DFT results

Task: estimate the GGA-PBEsol result for Zr6CrSb2 [P-62m].
Answer: volume 20.8 Å³/atom